Computed values

| compound | space group | case | functional | d(H···N) to the closest acceptor that N–H points towards [Å] | donor–acceptor distance d(N···N) for the closest acceptor faced by N–H [Å] | ∠N–H···N (nearest acceptor faced by N–H) [degrees] |
|---|---|---|---|---|---|---|
| wurtzite GaN | P6$_{3}$mc, No. 186 | Va$_\text{Ga}$-H$_\text{i}$, charge -1, C1 but nearly Cs symmetry, atom: the defect's H, with 1 N as neighbours | r²SCAN | 2.51 | 3.28 | 132 |